ScZn2 intermetallic in P63/mmc, #194, (0001) slab, terminated by 3 Zn over Sc by r2SCAN meta-GGA => vacuum work function 4.68 eV
4H-silicon carbide, N substituting for C neighboring F substituting for C by HSE06 hybrid DFT => complex binding energy (energy cost of separating the pair) for F_{C}^+ + N_{C}^+ -> (F_{C}–N_{C})^2+ -0.26 eV, complex binding energy (energy cost of separating the pair) for F_{C}^- + N_{C}^+ -> (F_{C}–N_{C})^0 1.22 eV, complex binding energy (energy cost of separating the pair) for F_{C}^- + N_{C}^+ + e⁻ -> (F_{C}–N_{C})^- 1.34 eV
monoclinic Sr2CaWO6, O vacancy, Wyck. 4e, frac. coords 0.27 0.73 0.45, defect's lowest-energy growth limit by r²SCAN with HSE06 band edges (remark: further charges may be stable) => defect formation energy of the +2 charge state for EF at the valence band edge -5.37 eV, defect formation energy of the +1 charge state for EF at the valence band edge -1.81 eV, defect formation energy of the 0 charge state for EF at the valence band edge 2.39 eV
CaAuGa intermetallic in Pnma, #62, (100) slab, terminated by Ga over Au and, on the other side, terminated by Ca over Ca by r2SCAN meta-GGA => averaged surface energy E_surf 1.01 J/m², average isotropic surface stress (positive = tensile) 0.2 N/m
Mg2TeSe in I-42d, #122, Br substituting for Se, in the growth regime where the defect forms most readily by r²SCAN+rVV10 with HSE06 band edges => defect formation energy of the +1 charge state for EF at the valence band edge -1.64 eV, defect formation energy of the 0 charge state for EF at the valence band edge 1.51 eV, defect formation energy of the -1 charge state for EF at the valence band edge 4.81 eV
Ag3P11 in Cm, neutral Ag vacancy, site 2a at 0.29 0 0.03, Ag-rich by r2SCAN meta-GGA => defect formation enthalpy ΔHf 0.75 eV
gallium aluminum sulfide (GaAlS3) in Cc, #9, (010) slab, terminated by GaAlS3 over GaAlS3 by r2SCAN meta-GGA => surface energy σ 0.49 J/m²
LiYSiO4 in P21/c, #14, (001) slab, terminated by O over O and Li by r2SCAN meta-GGA => filled surface-state level above Ev 1.16 eV, surface LUMO depth below the bulk conduction band minimum 0.64 eV, mean in-plane tensile surface stress 0.4 N/m